Calculated properties

| formula | space group | system | functional | remark | energy relative to the P2/m ordering [meV/atom] |
|---|---|---|---|---|---|
| CaLaTe<sub>4</sub>Y<sub>2</sub> | Imma | Imma configuration, 62% heteroatomic pairs | optB86b-vdW | doubtful: it includes the strain energy of another functional's geometry | 19.07 |
| Ga<sub>3</sub>N<sub>8</sub>Sc<sub>5</sub> | Cmm2 | - | DFT (LDA) | doubtful: it includes the strain energy of another functional's geometry | -0.819 |
| CdMgNSc | Pm | Pm configuration, 33% heteroatomic pairs | DFT-HSE06 | doubtful: it includes the strain energy of another functional's geometry | -14.26 |
| BaSrCdLaTe4 | Imma | Imma order with 100% unlike pairs | SG4 | doubtful: it includes the strain energy of another functional's geometry | 9.183 |
| KRb2Ag3O6 | C2/m | C2/m order with 33% unlike pairs | vdW-DF-cx | doubtful: it includes the strain energy of another functional's geometry | 0.366 |
| GeIn<sub>2</sub>SnTe<sub>4</sub> | P1 | - | DFT-r2SCAN | doubtful: it includes the strain energy of another functional's geometry | -0.986 |
| Co<sub>3</sub>Ni<sub>2</sub>RuSi<sub>4</sub> | C2/m | - | GFN1-xTB (tight binding) | - | -59.69 |
| Cd<sub>2</sub>HfN<sub>4</sub>Zr | Imma | Imma configuration, 46% heteroatomic pairs | HISS+SOC | doubtful: it includes the strain energy of another functional's geometry | 5.960 |